Crystal & Symmetry & Functional & Remark & E$_{form}$ [eV atom⁻¹] \\
\hline
BCuNb & #189 & WC & doubtful: it includes the strain energy of another functional's geometry & -0.3 \\
Ca2HgI4 & R-3m & rVV10 & - & -1.7 \\
FeMn$_{3}$ & #221 & mBEEF & - & 0.5 \\
AgBa$_{2}$Si & #160 & optB86b-vdW & - & -0.3 \\
BiLiMgPt & #216 & rev-vdW-DF2 & - & -0.5 \\
S$_{4}$Se$_{2}$TeZn$_{7}$ & #8 & DFT (PBEsol) & - & -0.7 \\
MoGeC2 & P3m1 & vdW-DF-C09 & doubtful: it includes the strain energy of another functional's geometry & 0.5 \\
AuInPd$_{2}$ & #123 & DFT-LDA & - & -0.5 \\
BaO$_{6}$PbTi$_{2}$ & #25 & DFT (PBEsol) & - & -2.8 \\
MgGa2Se4 & I-4 & PET-MAD-S 1.6 (machine-learned potential) & - & -0.9 \\
N$_{3}$WY & #63 & DFT-LDA & - & -1.3 \\
C$_{2}$TiV & #160 & DFT-LDA & doubtful: it includes the strain energy of another functional's geometry & -0.5 \\
As$_{4}$GaIn$_{4}$Sb & #119 & PET-OMAD-S (machine-learned potential) & - & -0.2 \\
GaGeKSSe$_{3}$ & #1 & PBEsol+D3(BJ) & - & -0.7 \\
B$_{4}$MoV & #71 & DFT (PBEsol) & - & -0.6 \\
Br$_{4}$Cl$_{3}$IPb$_{4}$ & #8 & r²SCAN+rVV10 & - & -1.3 \\